cubic ScNiRuGa in F-43m was studied in DFT-r2SCAN, where its single-crystal elastic constant C11 equals 257 GPa, its single-crystal elastic constant C12 equals 123 GPa and its single-crystal elastic constant C44 equals 86.9 GPa.
Within DFT-r2SCAN, tetragonal La2TaIr4Si3 in P-4m2 is found to have a real part of the relative permittivity at 633 nm of 7.6 and an imaginary part of the dielectric constant at a wavelength of 633 nm of 13.
tetragonal MgCo2Ga in P4/mmm was studied in DFT-r2SCAN, where its ⟨q_Bader⟩(Mg) equals 1.56 e, its ⟨q_Bader⟩(Co) equals -0.82 e and its ⟨q_Bader⟩(Ga) equals 0.07 e.
Within r2SCAN+U+rVV10, trigonal KMnFeCl6 in P312 is found to have a m(Mn) of 4.47 μ_B, a m(Fe) of -4.07 μ_B and a m(Cl) of -0.08 μ_B.
cubic Fr2LiEuBr6 in Fm-3m was studied in r2SCAN+rVV10, where its magnitude of the Eu spin magnetic moment with spin-orbit coupling equals 6.23 μ_B.
Within r2SCAN+rVV10, Cs2RbInSb2 in Ibam is found to have a formation energy from the elements of -0.6 eV/atom.
orthorhombic Ta6VRu5 in Cmmm was studied in DFT-r2SCAN, where its K0 equals 260 GPa.
orthorhombic NbV2Si in Cmcm was studied in DFT-r2SCAN, where its real part of the relative permittivity at 633 nm equals 4.0 and its imaginary part of the dielectric constant at a wavelength of 633 nm equals 25.
Within DFT-r2SCAN, orthorhombic Hf3Zn3Al in Imm2 is found to have a real part of the relative permittivity at 633 nm of 2.4 and an imaginary part of the dielectric constant at a wavelength of 633 nm of 15.
Within DFT-r2SCAN, orthorhombic La6MgSi2 in Immm is found to have a magnetization of 0.033 T and a spin polarization P at the Fermi energy of -3 %.
orthorhombic BaNiN in Pnma was studied in DFT-r2SCAN, where its Pugh's ductility index (B/G) equals 2.34, its P-wave velocity VP equals 4.08 km s⁻¹, its shear sound velocity equals 2.13 km s⁻¹, its mean sound speed equals 2.38 km s⁻¹, its Debye temperature equals 262 K and its κ_min equals 0.63 W m-1 K-1.
Within DFT-r2SCAN, orthorhombic La2NiB10 in Pbam is found to have a mean atomic volume of 10 Å³ per atom.
Within r2SCAN+rVV10, C8H14Cl4O5Sn2 in P-1 is found to have a number of electrons in occupied 2p states per C atom of 2.9, a mean energy of the filled carbon 2p states measured from the valence band edge of -4.01 eV, a number of electrons in occupied 2p states per O atom of 4.8, a mean energy of the filled oxygen 2p states measured from the valence band edge of -2.90 eV, a number of electrons in occupied 3p states per Cl atom of 5.1 and a mean energy of the filled chlorine 3p states measured from the valence band edge of -2.33 eV.
Ce2AmO6 in P-3m1 was studied in DFT-r2SCAN, where its mean atomic volume equals 13 Å³ per atom.
Within DFT-r2SCAN, orthorhombic LuTc4Ge2 in Cmmm is found to have an Im ε_inter at ħω = 0.5 eV of 54, an Im ε_inter at ħω = 0.75 eV of 38, an Im ε_inter at ħω = 1 eV of 15, an Im ε_inter at ħω = 1.25 eV of 16, an Im ε_inter at ħω = 1.5 eV of 23 and an Im ε_inter at ħω = 2 eV of 19.
Within DFT-r2SCAN, triclinic NaPr3Ge4O13 in P-1 is found to have a number of electrons in occupied 2p states per O atom of 5.0 and a mean energy of the filled oxygen 2p states measured from the valence band edge of -2.01 eV.
Within DFT-r2SCAN, SrRuPdGe2 in I-4m2 (remark: metallic, and in good metals electrons carry most of the heat) is found to have a κe (Wiedemann–Franz, 300 K) of 40 W m-1 K-1, a Pugh's ductility index (B/G) of 1.53, a P-wave velocity VP of 4.64 km s⁻¹, a shear sound velocity of 2.74 km s⁻¹, a mean sound speed of 3.04 km s⁻¹, a Debye temperature of 336 K and a κ_min of 0.78 W m-1 K-1.
Within r2SCAN+rVV10, POF in Pna21 is found to have a minimum phosphorus–fluorine bond distance d_min of 1.58 angstrom and a minimum phosphorus–oxygen bond distance d_min of 1.61 angstrom.
Within DFT-r2SCAN, monoclinic Sr3Pt3Cu in C2/m is found to have a 4d-projected local density of states at the Fermi level per eV per strontium atom of 0.21, a 5d-projected local density of states at the Fermi level per eV per platinum atom of 0.15 and a 3d-projected local density of states at the Fermi level per eV per copper atom of 0.11.
Within r2SCAN+rVV10 shifted to the HSE06 gap, Cs2CaCe2S6 in C2/m is found to have an index of refraction at 589 nm for light polarized perpendicular to the ab-plane of 2.19, a b-axis refractive index at 589 nm of 2.49 and an a-axis refractive index at 589 nm of 2.50.
Within DFT-r2SCAN, orthorhombic Sc3Ge7 in Cmmm is found to have a 3d-projected local density of states at the Fermi level per eV per scandium atom of 0.42, a 4s-projected local density of states at the Fermi level per eV per germanium atom of 0.043 and a 4p-projected local density of states at the Fermi level per eV per germanium atom of 0.22.
orthorhombic Ni3Rh2 in Immm was studied in DFT-r2SCAN, where its absorption cross section per unit volume of a small sphere in water from 400 to 700 nm equals 10 μm²/μm³ and its absorption cross section per unit volume of a small sphere in water from 700 to 1350 nm equals 2.8 μm²/μm³.
Within DFT-r2SCAN, orthorhombic YFe5P3 in Pnma is found to have a K0 of 127 GPa.
Mg5Pt2AgIn2 in P4/mbm was studied in DFT-r2SCAN, where its number of electrons in occupied 5p states per In atom equals 2.9 and its mean energy of the filled indium 5p states measured from the Fermi level equals -3.02 eV.